Simulation summary

SevenNet-l3i5 (machine-learned potential) run on Ag1 Ir2 Zn4 (space group Cmmm, orthorhombic) (remark: without LO-TO splitting) finished: top zone-centre optical mode = 239 cm-1
hybrid DFT (HSE06) run on As1 B4 N2 P1 (space group P3m1, trigonal) (remark: without LO-TO splitting) finished: top zone-centre optical mode = 1064 cm-1